DFT results

formula, case, functional, remark, result
decomposition of surface-bound MoCl5 to surface-bound MoCl4 and chlorine adatom on Mo(321), -, rev-vdW-DF2, this method missed its lab check; the saddle has no imaginary mode on a rigid slab; it probably has a faster way to split; the saddle is mainly another motion than the bond's breaking; further bonds break past the saddle, "forward barrier E_a,fwd, referenced to the adsorbed reactant 0.00 eV; transition-state level on the energy profile, with the gas-phase reactant as zero -7.03 eV"
reaction Ru(PhEt)(chd)* → Ru(cyclo[CH2CHCHCHCHCH])(PhEt)* + H* on Ru(0001) precovered with 5.0 O per nm², "1.59 nm² cell, PhEt: ethylbenzene, chd: 1,3-cyclohexadiene", r2SCAN+rVV10//rev-vdW-DF2, the same calculation in rev-vdW-DF2 missed its lab check on clean surfaces' barriers, "forward barrier E_a,fwd, referenced to the adsorbed reactant 1.57 eV; transition-state destabilisation relative to the clean surface, both energies referenced to the gas (positive = less stable) 0.41 eV"
elementary step SiCl2F* → SiCl2* + F* on the Ni-terminated (100) surface of δ-Ni2Si (axes b < a < c), -, optB88-vdW//rev-vdW-DF2, the same calculation in rev-vdW-DF2 missed its lab check, "forward barrier E_a,fwd, referenced to the adsorbed reactant 1.16 eV"
the reaction Rh(CH2CHCH)(CO)2* → Rh(CO)2* + CH2CHCH* on Rh(111), -, rev-vdW-DF2, this method missed its lab check; DFT didn't follow the whole path, "forward barrier E_a,fwd, referenced to the adsorbed reactant 0.64 eV"
bond-breaking step that turns adsorbed CH3CCHCCH into adsorbed CH2CCHCCH plus hydrogen adatom on Al/Co-terminated CoAl(110), -, r2SCAN+rVV10//rev-vdW-DF2, the same calculation in rev-vdW-DF2 missed its lab check; the slab's lower magnetic state isn't used, "forward barrier E_a,fwd, referenced to the adsorbed reactant 0.74 eV"
bond-breaking step that turns adsorbed Ti(NH2)F3 into adsorbed Ti(NH2)F2 plus fluorine adatom on N/Ti-terminated TiN(100), -, optB88-vdW//rev-vdW-DF2, the same calculation in rev-vdW-DF2 missed its lab check, "forward barrier E_a,fwd, referenced to the adsorbed reactant 1.89 eV"
the reaction CH3N* → CH3* + N* on Si-terminated tetragonal MoSi2(112), -, rev-vdW-DF2, this method missed its lab check, "forward barrier E_a,fwd, referenced to the adsorbed reactant 2.01 eV"
bond-breaking step that turns adsorbed CH2NH2 into adsorbed CH2NH plus hydrogen adatom on Al/Ni-terminated NiAl(110), -, rev-vdW-DF2, this method missed its lab check, "forward barrier E_a,fwd, referenced to the adsorbed reactant 1.03 eV"